Calculated properties

HSE06 run on (0001) BaZn₃B₂O₆F₂ surface (space group P-3), terminated by half a layer of Ba, with F beneath, from the bulk band edges finished: electron affinity = 0.36 eV
r2SCAN with HSE06 band edges run on Ag2MgSiS4 (space group I-4), Ni on Mg's site (remark: further charges may be stable) finished: charge-state transition level (+/0) referenced to the VBM = 0.47 eV, charge-state transition level (+/0) under the CBM = 2.46 eV, charge-state transition level (0/−) referenced to the VBM = 2.01 eV, charge-state transition level (0/−) under the CBM = 0.92 eV
DD-RSH-CAM run on Al₃ScC₃ (space group P6₃/mmc), H interstitial finished: charge-state transition level (+/0) referenced to the VBM = 0.77 eV, charge-state transition level (+/0) under the CBM = 0.00 eV
r2SCAN+rVV10 run on (001) Y₄N₂Te₃ surface (space group P2₁/c), Te-terminated, with 2 Te beneath finished: mean in-plane tensile surface stress = 0.5 N/m